DFT results

a (001)-oriented SnSrRb2Te4 surface (I-42m) (d_slab = 19.9 Å) was studied in BLYP, where its electron affinity equals 3.91 eV. a (11-20)-oriented Cu2Hf surface (P6/mmm) (d_slab = 12.7 Å) was studied in HSE (remark: doubtful: it includes the strain energy of another functional's geometry), where its surface formation energy equals 1.97 J/m².